DFT results

| Compound | Space group | System | Theory | Remark | Result |
|---|---|---|---|---|---|
| TaSiC₂ | P6₃mc | - | PBEsol | - | density of states within about 0.4 eV of the Fermi level 0.282 states/eV per atom |
| TiMo2Si6 | C222 | - | PBE | - | density of states within about 0.4 eV of the Fermi level 0.360 states/eV per atom |
| Co3Ni3Cd2N2 | Pmmm | O substituting for N (next to 4 Co and 2 Ni), 12.5% O | PBEsol | - | density of states within about 0.4 eV of the Fermi level 0.850 states/eV per atom; spin polarisation near the Fermi level -38.19 %; net spin moment of the cell 13.01 μB; largest spin moment on one atom 0.984 μB |
| HfVSi | P4/nmm | - | LDA | - | density of states within about 0.4 eV of the Fermi level 0.492 states/eV per atom |
| Au2InGa2 | P63/mmc | neutral Au vacancy, 30-atom cell | r2SCAN+D4 | - | density of states within about 0.4 eV of the Fermi level 0.343 states/eV per atom |
| Si₄Ge₃C | P4̄3m | phosphorus-for-germanium substitution (PGe), 1/12 substitution | PBE+D3(BJ) | - | density of states within about 0.4 eV of the Fermi level 0.134 states/eV per atom |
| SrIn₂ | Cmcm | potassium-for-strontium substitution (KSr), 1/8 substitution | PBE | - | density of states within about 0.4 eV of the Fermi level 0.219 states/eV per atom |
| Ga3V3N8 | P-6 | O substituting for N (next to 3 V), 1 in 16 | PBEsol | doubtful | density of states within about 0.4 eV of the Fermi level 0.252 states/eV per atom |